Calculated properties

Ti (P6/mmm), (0001) surface, 7.5 Å film by PBEsol → surface energy σ 2.67 J/m^2 [experiment: Ti (P63/mmc): mean surface energy 1.7 J/m²]
Fe2Ni (P-3m1), (10-10) face, 14.0 Å thick layer by PBE → surface energy σ 2.18 J/m^2
HfTiCSi (Pmc21), (010) face, 9.6 Å thick layer by PET-MAD-S 1.6 (machine-learned potential) → surface energy σ 2.11 J/m^2
ordered PtGe0.5Si0.5 (Pmn21), (100) face, 3.7 Å thick layer by optB88-vdW (remark: doubtful: it includes the strain energy of another functional's geometry) → surface energy σ 0.96 J/m^2
A7 antimony, (0001) face, 7.3 Å thick layer by PBEsol → surface energy σ 0.28 J/m^2
ordered Ge0.5Si0.5O2 (Cmmm), (100) face, 9.2 Å thick layer by WC (remark: doubtful: it includes the strain energy of another functional's geometry) → surface energy σ 1.55 J/m^2
ordered CsBr0.5Cl0.5 (R-3m), (11-20) face, 5.0 Å thick layer by PBEsol → surface energy σ 0.16 J/m^2
TiCoNiAl (P4mm), (110) face, 4.1 Å thick layer by PET-OMat-S (machine-learned potential) → surface energy σ 1.63 J/m^2
SnSi4C3Ge2 (R3m), (11-20) face, 3.5 Å thick layer by r2SCAN+SOC (remark: doubtful: it includes the strain energy of another functional's geometry) → surface energy σ 0.66 J/m^2
vacancy-ordered double perovskite cesium hexachloromolybdate(IV), (111) face, 6.1 Å thick layer by MACE-MPA-0 (machine-learned potential) → surface energy σ 0.05 J/m^2
rock-salt indium nitride, (001) face, 18.6 Å thick layer by LDA (remark: doubtful: it includes the strain energy of another functional's geometry) → surface energy σ 1.11 J/m^2
CoCu3Sn4 (P-3m1), (10-10) face, 3.5 Å thick layer by PBE (remark: doubtful: it includes the strain energy of another functional's geometry) → surface energy σ 0.96 J/m^2
gamma-titanium aluminide (P4/mmm), (110) face, 6.0 Å thick layer by SevenNet-l3i5 (machine-learned potential) → surface energy σ 1.51 J/m^2
hexagonal FeGe (P6/mmm), (10-10) surface, 11.3 Å film by PBEsol → surface energy σ 1.66 J/m^2
Sc2TiSiO7 (Cm), (010) face, 4.4 Å thick layer by PBE → surface energy σ 1.30 J/m^2
FeB-type titanium monosilicide (Pnma), (001) face, 10.0 Å thick layer by rev-vdW-DF2 (remark: doubtful: it includes the strain energy of another functional's geometry) → surface energy σ 2.69 J/m^2
PdZnAl (F-43m), (110) face, 6.2 Å thick layer by PBE (remark: doubtful: it includes the strain energy of another functional's geometry) → surface energy σ 1.00 J/m^2
Ga2AsN (Cm), (010) face, 10.7 Å thick layer by PBE (remark: doubtful: it includes the strain energy of another functional's geometry) → surface energy σ 0.56 J/m^2
tetragonal hafnium oxide, (100) face, 5.3 Å thick layer by PBEsol → surface energy σ 1.91 J/m^2
Sr2F3Cl (R3m), (11-20) face, 6.3 Å thick layer by PBE+D3(BJ) (remark: doubtful: it includes the strain energy of another functional's geometry) → surface energy σ 0.59 J/m^2
AlB2-type vanadium diboride, (11-20) face, 4.5 Å thick layer by MACE-MPA-0 (machine-learned potential) → surface energy σ 2.99 J/m^2
LiNbO3-type lithium tantalate, (11-20) face, 10.3 Å thick layer by r2SCAN → surface energy σ 1.41 J/m^2
beta-cesium chromium trichloride, (100) face, 18.6 Å thick layer by PBEsol (remark: not the ground state) → surface energy σ 0.12 J/m^2
VMoNi4 (C2/m), (110) face, 4.9 Å thick layer by r2SCAN (remark: doubtful: it includes the strain energy of another functional's geometry) → surface energy σ 3.09 J/m^2